Computed values

Nb2CN (P4/nmm, no. 129), +4.5% [001] uniaxial strain, lateral dimensions fixed by DFT (PBEsol) => electronic density of states near the Fermi level (within about 0.2 eV) 0.486 states/eV per atom
Ac (Fm-3m) by r2SCAN meta-GGA => electronic density of states near the Fermi level (within about 0.2 eV) 1.882 states/eV per atom, VRH shear modulus G 11.22 GPa, Young's modulus (Voigt–Reuss–Hill average) 28.85 GPa, second-order elastic constant C11 31.33 GPa, second-order elastic constant C12 18.06 GPa, second-order elastic constant C44 15.94 GPa
CuGaS2 (P4/mmm), on the lattice of CuGaSe2 by PBE+D3(BJ) => electronic density of states near the Fermi level (within about 0.2 eV) 0.465 states/eV per atom, mean magnitude of the group velocity on the Fermi surface 6.203 10⁵ m/s
PtPdSi2 (Pmn21), -1.5% uniaxial strain along [010] by DFT (PBEsol) => electronic density of states near the Fermi level (within about 0.2 eV) 0.228 states/eV per atom, E_strained − E_unstrained 2.232 meV/atom, uniaxial stress (+ tensile, − compressive) -3.156 GPa
AuTe2I (Pmma, no. 51), under +4.5% shear between [010] and [100] by DFT (PBEsol) (remark: doubtful) => electronic density of states near the Fermi level (within about 0.2 eV) 0.119 states/eV per atom
Li2CdPb (F-43m, no. 216) by LAK => electronic density of states near the Fermi level (within about 0.2 eV) 0.133 states/eV per atom
TaMoC2 (P4/mmm) by DFT (PBE) => electronic density of states near the Fermi level (within about 0.2 eV) 0.463 states/eV per atom, mean magnitude of the group velocity on the Fermi surface 6.871 10⁵ m/s, VRH shear modulus G 205.9 GPa, Young's modulus (Voigt–Reuss–Hill average) 512.2 GPa, second-order elastic constant C11 601.9 GPa, second-order elastic constant C12 282.9 GPa
LaYTe6 (Amm2, no. 38), (001)-plane biaxial strain: +0.8% by DFT (PBE) (remark: doubtful) => electronic density of states near the Fermi level (within about 0.2 eV) 0.284 states/eV per atom
B2 TiCo (Pm-3m, no. 221) by DFT (PBEsol) => electronic density of states near the Fermi level (within about 0.2 eV) 1.020 states/eV per atom, mean magnitude of the group velocity on the Fermi surface 3.246 10⁵ m/s, DOS spin polarization near EF 20.27 %, largest local magnetic moment (spin contribution) 0.787 Bohr magnetons
CsCl-type PdMg by r2SCAN meta-GGA => electronic density of states near the Fermi level (within about 0.2 eV) 0.409 states/eV per atom
PdNiGeSi (Pm, no. 6) by DFT (PBE) => electronic density of states near the Fermi level (within about 0.2 eV) 0.298 states/eV per atom
Sr2RuNbO6 (I4/m), -1.6% biaxial strain in the (001) plane by DFT (PBEsol) => electronic density of states near the Fermi level (within about 0.2 eV) 0.327 states/eV per atom, DOS spin polarization near EF -74.47 %, largest local magnetic moment (spin contribution) 0.748 Bohr magnetons, E_strained − E_unstrained 6.909 meV/atom, mean in-plane stress σ∥ (positive = tensile) -5.593 GPa
VCrS4 (P-6m2), on the lattice of MoCrS4 by rVV10 => electronic density of states near the Fermi level (within about 0.2 eV) 0.256 states/eV per atom, DOS spin polarization near EF -35.15 %, largest local magnetic moment (spin contribution) 0.706 Bohr magnetons
ordered FeSe0.25Te0.75 (P4mm, no. 99) by r2SCAN+rVV10 => electronic density of states near the Fermi level (within about 0.2 eV) 0.558 states/eV per atom, DOS spin polarization near EF 32.07 %, largest local magnetic moment (spin contribution) 2.559 Bohr magnetons
Y2FeO4 (I4/mmm, no. 139), at 4 GPa by PW91 => electronic density of states near the Fermi level (within about 0.2 eV) 0.350 states/eV per atom
Nb2CTi (R-3m) by DFT (PBE) => electronic density of states near the Fermi level (within about 0.2 eV) 1.017 states/eV per atom, mean magnitude of the group velocity on the Fermi surface 2.963 10⁵ m/s
ZnSiAs2 (zinc silicon arsenide) (R3m, no. 160) by SCAN => electronic density of states near the Fermi level (within about 0.2 eV) 0.122 states/eV per atom
IrPdSi4 (R-3m, no. 166), at 2 GPa by DFT (PBEsol) => electronic density of states near the Fermi level (within about 0.2 eV) 0.206 states/eV per atom
Li2AuSn (F-43m, no. 216) by DFT (PBEsol) => electronic density of states near the Fermi level (within about 0.2 eV) 0.249 states/eV per atom, mean magnitude of the group velocity on the Fermi surface 10.62 10⁵ m/s, ħω_p (directional average) 6.749 eV, mean ρ0 × λ over crystal directions 11.85 10⁻¹⁶ Ω m²
Ti2Sn (P63/mmc, no. 194), (0001)-plane biaxial strain: -0.5% by DFT (PBEsol) (remark: doubtful) => electronic density of states near the Fermi level (within about 0.2 eV) 0.609 states/eV per atom
TiTaMo4 (P2/m, no. 10), under biaxial strain of +1.5% in the (001) plane, other dimensions fixed by revPBE => electronic density of states near the Fermi level (within about 0.2 eV) 0.826 states/eV per atom
tetragonal molybdenum monoboride, (110)-plane biaxial strain: -3.6% by r2SCAN meta-GGA => electronic density of states near the Fermi level (within about 0.2 eV) 0.296 states/eV per atom, E_strained − E_unstrained 67.16 meV/atom, mean in-plane stress σ∥ (positive = tensile) -30.84 GPa
AlTaSe4 (P2/m, no. 10), cell parameters taken from GaTaSe4 by DFT (PBE) => electronic density of states near the Fermi level (within about 0.2 eV) 0.223 states/eV per atom
TiSnSe4 (P2/m, no. 10) by rVV10 => electronic density of states near the Fermi level (within about 0.2 eV) 0.316 states/eV per atom